First-principles data

Task: estimate the transition-state theory on ωB97M-V//r²SCAN+rVV10 result for H2 adsorbed on a full inhibitor layer of CF3COOH (bound by CF3COOH + OH* → C2O2F3* + H2O; 0.7 per nm²) on methylated amorphous SiO2 (a model of SiOCH), with 2.8 Si-CH3 and 1.4 OH per nm² (1.45 nm² cell, gas at 10 Pa) (remark: r2SCAN+rVV10 missed its lab check on layers' densities and losses; one patch of a glass that a learned potential made; the slab may have a lower form).
Answer: log10(equilibrium coverage) of the molecularly adsorbed species at 250 °C, as a fraction of sites and with reactions neglected -6.7